First-principles data

Q: What does r2SCAN meta-GGA give for an O atom (bonded to 1 In, 1 Ga and 1 Zn; to 2 In, 1 Ga and 1 Zn without the defect; 2.51 Å from the defect) at an O vacancy holding one H (charge -1; as H on metal; the missing O was bonded to 2 In and 2 Ga; nearest metals Ga at 1.8 Å, Ga at 2.3 Å, In at 2.5 Å, Zn at 3.4 Å and In at 3.5 Å) in amorphous InGaZnO4 (cooled at 270 K/ps) (remark: such values missed their lab check; a learned potential made the glass; the structure isn't a minimum in HSE06; it may ionize in a larger cell; metals trap two of the electrons, and in HSE06 such forms are almost never as stable as charge +1; includes a lasting rearrangement of the glass)?
A: The quadrupole coupling C_Q of ¹⁷O is 5.84 MHz and the field-gradient asymmetry η is 0.71.

Task: estimate the ωB97M-V//ωB97X-D3(BJ) result for the gas-phase dissociation GaMe2(Me-amd)⁺ → GaMe2 + Me-amd⁺ (rearranged) (Me-amd: N,N'-dimethylacetamidinato) (remark: not checked against measurements).
Answer: dissociation energy at 0 K 4.95 eV

Q: What does HSE06 at r²SCAN's lattice give for a pair made of the fluorine interstitial and a phosphorus substitutional on silicon in alpha-quartz SiO₂ (defect charge +1, C1 point symmetry)?
A: The mean distance from P to 4 O neighbours (for the defect's P) is 1.524 Å and the bond length F-Si (at the defect) is 1.634 Å.

Q: What does rev-vdW-DF2//r²SCAN+rVV10 give for the reaction Cl(g) → Cl(surface) on initially clean GaAs(110) after adsorption of 5.9 Cl atoms per nm² (lateral cell area of 1.35 nm²) (remark: r2SCAN+rVV10 missed its lab check on metals; a rebuilt layer, which a real surface needn't reach)?
A: The mean reaction energy (from zero up to this coverage) is -3.25 eV.

Task: estimate the r²SCAN+rVV10 result for the polar Pca2₁ phase of Hf₀.₅Zr₀.₅O₂ with 6.25 cat.% Ta and N on 3.12% of anion sites (mechanically free, single Hf₁₅Zr₁₅Ta₂O₆₂N₂ SQS, monodomain, long axis as 1, polarization as 3, sign of P taken from the fluorite reference).
Answer: clamped-ion piezoelectric constant e33 0.64 C/m², internal-strain part of the piezoelectric constant e33 -2.06 C/m² and clamped-ion elastic constant C33 447 GPa

Q: What does r²SCAN ΔSCF on r²SCAN+rVV10 geometries give for a C atom (in C6H18N3Zr; bonded to 3 H and N; C-N 1.45 Å) of reacted ZrCp(NMe2)3 (split into C6H18N3Zr (on Al and O) and C5H5 (on Al)) on Al₂O₃(0001) (α phase, clean surface) (adsorption density 0.73 nm⁻²) (remark: its lab check passed, but had no case like this; other products may be lower)?
A: The core-level C 1s binding energy (from the vacuum level of the adsorbate-free surface, calibrated to one measured line) is 290.03 eV.

Task: estimate the ωB97M-V//ωB97X-D3(BJ) result for the gas-phase dissociative ionization e⁻ + SnH2(PMe3) → SnH(PMe3) + H⁺ + 2 e⁻ (remark: not checked against measurements).
Answer: thermochemical threshold energy at 0 K 16.17 eV

Task: estimate the B2GP-PLYP-D3(BJ)//ωB97X-D3(BJ) result for the gas-phase dissociative ionization e⁻ + GaCl(NEtMe) → GaCl + NEtMe⁺ (rearranged) + 2 e⁻ (remark: not checked against measurements).
Answer: thermochemical threshold energy at 0 K 6.08 eV

Q: What does rev-vdW-DF2//r²SCAN+rVV10 give for the reaction 2 P (top layer) → P2(g) + a dimer vacancy (desorption of a group V dimer) at the two atoms of one dimer (bare P and bare P) on clean GaAs(001) with the β2(2×4) reconstruction (top-layer dimer, 2.55 nm² cell) (remark: not checked against measurements)?
A: The reaction energy (to the separated products) is 2.72 eV.

Task: estimate the optB88-vdW//r²SCAN+rVV10 result for H2 adsorbed on amorphous HfO2 with 6.7 OH per nm², carrying the product of O-H* + RuCp2 → O-Ru(C5H5)* + CpH (1.19 nm² cell) (remark: not checked against measurements; one patch of a glass that a learned potential made; the reference surface relaxed to a lower form).
Answer: molecular adsorption energy (negative if bound) -0.19 eV

Task: estimate the transition-state theory on optB88-vdW//r²SCAN+rVV10 result for the reaction [C4H9S]* + HfCp2Cl2 → Cl* + [C4H9S]Hf(C5H5)2Cl (HfCp2Cl2 = dichlorobis(cyclopentadienyl)hafnium) at a full inhibitor layer of butanethiol (bound by BuSH → C4H9S* + ½ H2; 5.7 per nm²), less one molecule per cell, on bare ruthenium(0001) (surface cell area 1.57 nm², p = 10 Pa) (remark: not checked against measurements; a higher saddle may lie on the way; from a constrained structure, not a true saddle; with estimated vibrations).
Answer: log10 of the rate constant of the reaction from the adsorbed state in s⁻¹ (250 °C) -18.6

Q: What does B2GP-PLYP-D3(BJ)//ωB97X-D3(BJ) give for gaseous CH2SiMe3 (name: trimethylsilylmethyl radical) (remark: not checked against measurements)?
A: The vertical ionization energy is 8.68 eV, the adiabatic ionization energy (the cation is rearranged) is 6.46 eV, the vertical electron affinity is 0.47 eV and the anion vertical detachment energy is 1.07 eV.

Q: What does r²SCAN+rVV10 give for a Pbcn ZrO₂ (001) slab in vacuum (2 cation layers) (indices defined for lattice constants 5.0, 5.6, 5.2 Å, nothing adsorbed) (remark: not checked against measurements; the Pbcn crystal isn't quite a minimum; the film left that phase as it relaxed, and what it became depends on the search)?
A: The excess stress per face along the cell's 5.03 Å edge (positive if tensile) is 0.60 N/m, the excess stress per face perpendicular to the cell's 5.03 Å edge (positive if tensile) is 2.49 N/m and the magnitude of the shear excess stress per face along the cell's 5.03 Å edge is 4.46 N/m.

Task: estimate the rev-vdW-DF2 result for N adatom on free-standing monolayer 2H-MoSe₂ (remark: the same atoms are lower as another defect; not checked against measurements).
Answer: formation energy when neutral (from N2 gas) 4.18 eV

Q: What does DD-r²SCAN give for an arsenic–aluminum divacancy in AlAs (most favourable atomic arrangement for each defect charge) (remark: not checked against measurements)?
A: The transition level above valence band (0/-2) is 1.24 eV, the pressure coefficient of the transition level's height above the valence band (0/-2) is -80 meV/GPa and the pressure coefficient of the transition level's depth below the conduction band (0/-2) is 62 meV/GPa.

Q: What does r²SCAN with spin–orbit coupling + Boltzmann transport with a constant mean free path give for BaMg₄Si₃ in P4/mmm (r2SCAN-relaxed structure) (remark: not checked against measurements)?
A: The transverse orbital magnetoresistance Δρ/ρ (averaged over three axes, with field times mean free path at 100 T nm) is 3.6 %, the transverse orbital magnetoresistance Δρ/ρ (averaged over three axes, with field times mean free path at 1000 T nm) is 120 %, the longitudinal orbital magnetoresistance Δρ/ρ (averaged over three axes, with field times mean free path at 100 T nm) is 0.71 % and the longitudinal orbital magnetoresistance Δρ/ρ (averaged over three axes, with field times mean free path at 1000 T nm) is 4.8 %.

Q: What does HSE06 hybrid DFT give for a pair made of interstitial nitrogen and interstitial nitrogen in GaN (charge +1, spin 1/2, about C1 symmetry, nucleus: N with 1 N at 1.39 Å and 3 Ga at 1.95 to 2.05 Å, 1.39 Å from the atom with the most spin)?
A: The net p spin on the atom (in its PAW sphere) is 0.027 electrons.

Task: estimate the optB88-vdW//rev-vdW-DF2 result for Ir(111) with adsorbed Ir(C₂H₅)Cl₂ (remark: the same calculation in rev-vdW-DF2 missed its lab check; some starts fell apart, so it may be short-lived).
Answer: formation energy (against Ir(s), CH4(g), HCl(g) and H2(g)) 0.13 eV

Task: estimate the HSE06 hybrid DFT result for Si_2O≡Si dangling bond near the interface in Si(001)/SiO₂/HfO₂ (0.6 Å into the Si from interface 1, the upper (001) face of Si against SiO2, Fermi level at the VBM of Si, against H2 molecules) (remark: one site in one model; not checked against measurements).
Answer: formation energy from the H-passivated site (charge +1) 0.85 eV, formation energy from the H-passivated site (charge 0) 1.26 eV and formation energy from the H-passivated site (charge -1) 2.61 eV

Q: What does HSE06 + Boltzmann transport with a constant mean free path give for Li₂BaSi in Pmmn (r2SCAN-relaxed structure, a < c < b) (remark: not checked against measurements; its Fermi surface is small, so slight doping could change this greatly)?
A: The transverse orbital magnetoresistance Δρ/ρ (averaged over three axes, with field times mean free path at 100 T nm) is 2.5 %, the transverse orbital magnetoresistance Δρ/ρ (averaged over three axes, with field times mean free path at 1000 T nm) is 130 %, the longitudinal orbital magnetoresistance Δρ/ρ (averaged over three axes, with field times mean free path at 100 T nm) is 0.13 % and the longitudinal orbital magnetoresistance Δρ/ρ (averaged over three axes, with field times mean free path at 1000 T nm) is 0.94 %.

Q: What does HSE06 hybrid DFT give for wurtzite GaN with Mg on 16.7% of the cation sites and Si on 16.7% of the cation sites (stress-free, one quasi-random Ga32Mg8Si8N48 cell) (remark: not checked against measurements)?
A: The longitudinal sound speed along c at open circuit is 8.44 km/s.

Task: estimate the HSE06 hybrid DFT result for an O vacancy near the interface of amorphous Al2O3 on amorphous InGa3Zn2O8 (6.5 Å into the amorphous InGa3Zn2O8 from interface 2, at a site bonded to 1 Ga + 2 In + 1 Zn, Fermi level at the VBM of amorphous InGa3Zn2O8, against O2 molecules) (remark: one site in one model; not checked against measurements).
Answer: formation energy (charge +1) 2.07 eV and formation energy (charge 0) 4.10 eV

Task: estimate the rev-vdW-DF2 result for the elementary step CCHCHCHC* → CCHCHCC* + H* at the Al/Rh-terminated (110) surface of RhAl (remark: this method missed its lab check).
Answer: activation barrier from the adsorbed reactant 1.76 eV

Q: What does ωB97M-V//ωB97X-D3(BJ) give for the gas-phase dissociation NHCl2⁻ (in loosely held pieces) → NCl2⁻ (as loosely held pieces) + H (remark: not checked against measurements)?
A: The dissociation energy at 0 K is 3.55 eV.